Simulation summary

1. MgZnSeS [Pna21]: DFT-r2SCAN static dielectric constant 8